DFT results

With DD-PBE0 on HSE06 geometries, we obtain for Ti at the Si position (Ti_Si) in 4H-SiC in #186 (4H polytype, charge -1, spin 1/2, on the quasi-cubic site of Si, about C1 symmetry, nucleus: Si with 4 C at 1.83 to 1.90 Å, 3.15 Å from the atom with the most spin) (remark: not fully relaxed; sensitive to the k-mesh; the isotropic part lacks core polarization) an isotropic ²⁹Si hyperfine parameter A_iso of -21.8 MHz and a ²⁹Si anisotropic hyperfine parameter b (with A∥ = a + 2b) of -1.15 MHz.
With r2SCAN-D4//PBE0-D3(BJ), we obtain for the gas-phase reaction Zn(iPr)2 + HF → Zn(iPr)F + C3H8 (remark: not checked against measurements; the barrier from the reactants' complex may be much higher) a Δ‡H (one step, 298 K, from separated reactants) of 14.7 kJ mol⁻¹.
With ωB97M-V without VV10//ωB97X-D3(BJ), we obtain for gaseous SiF2ClBr (name: bromochlorodifluorosilane) a μ of 0.80 D and an orientationally averaged static electronic polarizability of 8.41 Å³.
Calculations on a Zn atom (neighbours O at 1.90, 2.03 and 2.03 Å; H at 1.68 Å; nearest metal In at 2.84 Å; 1.68 Å from the defect) at interstitial H (charge -1; as H on metal; nearest metals Zn at 1.7 Å, In at 2.0 Å, Zn at 2.5 Å, Ga at 3.1 Å and Zn at 3.1 Å) in a-InGaZnO (In:Ga:Zn = 1:1:2) with LAK ΔSCF on r2SCAN geometries (remark: not checked against measurements; a learned potential made the glass; usually not the lowest form at this charge; without the cell's charged background, about 0.2 eV higher per unit of positive charge) yield a Zn 2p core-level shift (CLS) from the mean Zn binding energy in the pristine film of -0.17 eV.
Calculations on BaSi in #63 (at the r2SCAN equilibrium geometry, lattice constants ordered c < a < b) with r2SCAN+SOC yield a resistivity–mean free path product for transport along a, constant-λ approximation of 101 ×10⁻¹⁶ Ω m², a ρ₀λ product along b (constant mean free path approximation) of 148 ×10⁻¹⁶ Ω m², a ρλ along the c axis at constant λ of 40.8 ×10⁻¹⁶ Ω m² and a resistivity × mean free path (constant MFP, based on direction-averaged conductivity) of 73.0 ×10⁻¹⁶ Ω m².
Calculations on the coherent twin boundary through the anions on (111) in ZrC in Fm-3m with r2SCAN (remark: not checked against measurements) yield a fault energy per unit area of 1893 mJ/m².
Calculations on α-cristobalite SiO2(101) with 4.9 Si-H per nm² with PBEsol ΔSCF on r2SCAN+rVV10 geometries (remark: its lab check passed, but had no case like this) yield an interior Si 2p3/2 BE (depth ≈ 3 Å, vs. E_vac, one-point calibration to experiment) of 108.14 eV and an interior O 1s BE (depth ≈ 3 Å, vs. E_vac, one-point calibration to experiment) of 537.71 eV.
With DD-r2SCAN, we obtain for a N monovacancy (V_N) in AlN (spin-polarized, total moment 0 μB at charge state +3 and 1 μB at charge state +2) (remark: such barriers missed their lab check, and real ones can be far lower) a classical barrier for hole capture at charge state +2 (configuration-coordinate diagram) of 0.00 eV and a hole capture barrier from Marcus theory (initial charge state +2) of 0.00 eV.
Calculations on the aqueous cleavage of the Si-Si bond of Si(OH)3-SiH3 (a cluster model of silicon) by HF2⁻ (3 further explicit waters, etchant at 1 mol/L, an alternative to the lowest path found, associative path) with LC-ωPBE-D3(BJ)/SMD//B3LYP-D4 (remark: this method missed its lab check) yield a Δ‡G at 25 °C (greatest increase from the reactants or any preceding local minimum) of 80.1 kJ mol⁻¹.
Calculations on gaseous ZrF2(OH)2⁺ (doublet, cation of: difluorodihydroxozirconium) with ωB97X-D3(BJ) yield a zero-point vibrational energy (ZPVE) of 0.764 eV, a lowest normal-mode frequency (harmonic) of 76 cm⁻¹ and a highest harmonic frequency of 3891 cm⁻¹.
Calculations on tetrakis(dimethylamido)hafnium adsorbed on a full inhibitor layer of C6H6 (bound by C6H6 → C6H6*; 2.5 per nm²), less one molecule per cell, on bare Ru(0001) (1.57 nm² cell) with rev-vdW-DF2//r2SCAN+rVV10 (remark: not checked against measurements; the inhibitors move aside, over an unknown barrier) yield a molecular adsorption energy (negative if bound) of -0.67 eV.
With r2SCAN, we obtain for the W-O pair (W_Hf–Oᵢ) in HfZrO₄ in #7 (polar o-phase, (001) planes stacked Hf/Zr/Hf/Zr, q = +2, O site with 2 × d(Zr–O) of 2.04–2.16 Å and 1 × d(Hf–O) of 2.13 Å) (remark: such values missed their lab check) an initial-state O 1s core-level binding energy shift relative to the pristine crystal for an atom 0.9 Å from the defect center of 3.07 eV, an initial-state O 1s core-level binding energy shift relative to the pristine crystal for an atom 1.5 Å from the defect center of 2.56 eV, an initial-state O 1s core-level binding energy shift relative to the pristine crystal for an atom 1.8 Å from the defect center of 0.75 eV, an initial-state O 1s core-level binding energy shift relative to the pristine crystal for an atom 1.9 Å from the defect center of 1.21 eV, an O 1s binding energy shift from the defect-free crystal in the initial-state approximation, for one atom 2.5 Å from the defect centre (lower value of 2 site types at this distance) of 0.77 eV and an initial-state O 1s core-level binding energy shift relative to the pristine crystal for an atom 2.5 Å from the defect center (higher value of 2 inequivalent site types at that distance) of 1.52 eV.
With ωB97M-V/SMD//B3LYP-D4 with no outer waters, we obtain for the water-solvated [Ru(HO₂)₂(OH)₂(H₂O)₂] complex (octahedral, triplet, ligand bound by 2 O, protonated at O ×2; ligand, in any protonation state: peroxide) a highest occupied orbital eigenvalue εH of -9.540 eV, a lowest virtual orbital energy εL (possibly a diffuse state) of -0.853 eV, a continuum solvation energy of -184.7 kJ mol⁻¹ and an electric dipole moment of 11.70 D.
With r2SCAN+rVV10, we obtain for Nb on Mo(110) in pseudomorphic registry (remark: this method missed its lab check on wetting) a differential formation energy per atom of monolayer 1, unstrained bulk metal reference (wetting if negative) of -0.41 eV, a layer 2 addition energy per atom, relative to the equilibrium bulk metal of -0.07 eV, a layer 3 addition energy per atom, relative to the equilibrium bulk metal of 0.03 eV, a surface energy change Δγ at 1 ML, with the film metal referenced to its bulk of -0.94 J/m2, a mean adatom binding energy in the first ML, gas-phase atom reference (positive = bound) of 7.17 eV and an energy per atom for the first ML to go subsurface, under the outermost substrate layer of 0.19 eV.
With HSE06+D3(BJ)//r2SCAN+rVV10, we obtain for a single molybdenum adatom on the clean (100) surface of silicon with a p(2×2) buckled-dimer reconstruction (remark: the same calculation in r2SCAN+rVV10 missed its lab check on metal adatoms; it lies within the top layers, so is no ordinary adatom; D3's coefficients switch near this geometry) an adsorption energy relative to the free atom (negative = bound) of -3.908 eV.
With PW6B95-D3(BJ)//ωB97X-D3(BJ), we obtain for the gas-phase ligand-exchange reaction Ga(CH₃)₃ + SiH₃N(CH₃)₂ → Ga(N(CH₃)₂)(CH₃)₂ + SiH₃CH₃ (remark: not checked against measurements) an enthalpy of the singlet transition state relative to the separated reactants at 298 K of 49.4 kJ mol⁻¹.